Computed values

We ran MACE-MPA-0 (machine-learned potential) on Sc2AsSe in R-3m, no. 166 and found that its elastic stiffness coefficient c44 is 63.68 GPa, its Poisson's ratio (Voigt–Reuss–Hill average) is 0.212, its v_L (polycrystal) is 5.336 km s⁻¹, its speed of sound (shear waves, polycrystal) is 3.226 km s⁻¹ and its Debye temperature from elastic wave velocities is 387.0 K. When PtSnTa2Se8 in P3m1, no. 156 is calculated with rev-vdW-DF2, the mean density of states in a window of roughly ±0.4 eV centred on E_F is 0.348 states/eV per atom. We ran DFT (r2SCAN) on the (010) surface of Y2NiGe in P21/m (4.1 Å film) and found that its calculated electronic band gap is 0.15 eV. We ran TASK on GaAl4N5 in I-4 (remark: doubtful) and found that its hole conductivity effective mass (directional harmonic mean) is 0.678 m0. We ran hybrid DFT (HSE06) on a (1 0 0)-oriented surface of BaBi5 in Immm, no. 71 (10.1 Å thick film) (remark: doubtful) and found that its mean density of states in a window of roughly ±0.2 eV centred on E_F is 0.432 states/eV per atom. We ran hybrid DFT (HSE06) on the (110) surface of Sr4Mg3Zn2 in C2/m (12.8 Å film) and found that its mean density of states in a window of roughly ±0.2 eV centred on E_F is 0.752 states/eV per atom. We ran BEEF-vdW on a free-standing 2D crystal of WMoVSe6 in Cm, no. 8 (1-layer slab) and found that its EA is 5.38 eV. We ran PBEsol+D3 on Ga substituting for Cd (site 1 of 2) in Cd2Hg3Zn3S8 in P-4 (1 in 4) and found that its calculated widest gap in the density of states around E_F is 0.765 eV and its calculated ε(lowest unoccupied) − ε(highest occupied) is 0.000 eV.